- α-quartz silica [#154], aluminum on the silicon site neighboring carbon on the silicon site, lowest-energy configuration for each charge state: DFT (r2SCAN) (remark: not checked against measurements) acceptor ionization energy (0/-) 1.27 eV, pressure coefficient of ε(0/-1) − EV -103 meV/GPa, pressure coefficient of the (0/-1) transition level relative to the conduction band, as depth below the CBM 196 meV/GPa
- zinc-blende GeSi, tantalum on the silicon site: hybrid DFT (HSE06) (remark: spin-orbit coupling matters here, and is left out; less sure for a partly filled d or f shell) acceptor ionization energy (0/-) 0.67 eV, charge-state transition level (0/-) under the CBM 0.42 eV
- hafnium silicate [#141], antisite silicon on the hafnium sublattice neighboring a missing oxygen atom, lowest-energy configuration for each charge state: DD-r²SCAN (remark: its two charges lie on unlike sites or axes; not checked against measurements) charge-state transition level (2+/0) referenced to the VBM 4.54 eV, pressure coefficient of ε(+2/0) − EV 6 meV/GPa, pressure coefficient of the (+2/0) transition level relative to the conduction band, as depth below the CBM 18 meV/GPa
- corundum-type gallium oxide, strontium on the gallium site: DD-RSH-CAM (remark: the carriers may be the host's own; a charge may not be stable; the host's gap may be too wide; this method missed its lab check) charge-state transition level (3+/+) referenced to the VBM 1.58 eV, charge-state transition level (3+/+) under the CBM 4.32 eV
- HZO [#7], yttrium on the zirconium site neighboring a hydrogen interstitial defect, total spin moment of 1 μB in the -1 charge state and 0 μB in the -2 charge state, with a metastable structure in the -2 charge state: hybrid DFT (HSE06) (remark: one charge is never the lowest (negative U)) charge-state transition level (-/2-) referenced to the VBM 2.92 eV, charge-state transition level (-/2-) under the CBM 2.70 eV
- gallium antimonide-I, strontium on the gallium site: hybrid DFT (HSE06) (remark: an unsure finite-size correction; spin-orbit coupling matters here, and is left out; a charge may not be stable; not checked against measurements) acceptor ionization energy (0/-) 0.13 eV, charge-state transition level (0/-) under the CBM 0.75 eV
- cubic scandium oxide, tungsten interstitial defect: DD-RSH-CAM (remark: a lower state may be missing; spin-orbit coupling matters here, and is left out; less sure for a partly filled d or f shell; the host's gap may be too wide; this method missed its lab check) charge-state transition level (5+/4+) referenced to the VBM 2.62 eV, charge-state transition level (5+/4+) under the CBM 4.65 eV, charge-state transition level (4+/3+) referenced to the VBM 2.98 eV, charge-state transition level (4+/3+) under the CBM 4.29 eV, charge-state transition level (+/0) referenced to the VBM 5.36 eV, donor ionization energy (+/0) 1.92 eV
- monoclinic zirconia, nitrogen on the oxygen site neighboring scandium on the zirconium site, lowest-energy configuration for each charge state: hybrid DFT (HSE06) (remark: the spin is unsure; not checked against measurements) charge-state transition level (2+/+) referenced to the VBM 1.84 eV, pressure coefficient of ε(+2/+1) − EV 0 meV/GPa, pressure coefficient of the (+2/+1) transition level relative to the conduction band, as depth below the CBM -3 meV/GPa